DFT results

When hydrogen replacing oxygen (HO) in tetragonal lead titanate (P4mm, tetragonal) (on the 1b site with 1 Ti neighbours at a mean 1.76 Å) is calculated with DD-RSH-CAM (remark: a further charge may be stable; this method missed its lab check), the highest stable charge is 1 e and the lowest stable charge is 0.00 e.